DFT results

ilmenite-type CuVO₃ in R-3, rhombohedral, partner: Pd(001), face: (0 1 2) by r²SCAN → r2SCAN work of adhesion to Pd(001) 1.07 J m-2, W_ad/W_coh with Pd(001) (r2SCAN) 0.31, interfacial energy with Pd(001) (r2SCAN) 1.63 J m-2
orthorhombic La₂TiO₅, partner: Pd(001), face: (0 0 1) by r²SCAN → r2SCAN work of adhesion to Pd(001) 0.99 J m-2
δ′-strontium metasilicate by r²SCAN → r2SCAN work of adhesion to Pd(001) 0.56 J m-2, interfacial energy with Pd(001) (r2SCAN) 2.06 J m-2, W_ad/W_coh with Pd(001) (r2SCAN) 0.16
La2SiO5 in P21/c by r²SCAN → r2SCAN work of adhesion to Pd(001) 0.78 J m-2, interfacial energy with Pd(001) (r2SCAN) 1.73 J m-2, W_ad/W_coh with Pd(001) (r2SCAN) 0.22
Sr2ZnMoO6 in I4/m, partner: Pd(001), face: (0 0 1) by r²SCAN → r2SCAN work of adhesion to Pd(001) 1.28 J m-2, W_ad/W_coh with Pd(001) (r2SCAN) 0.37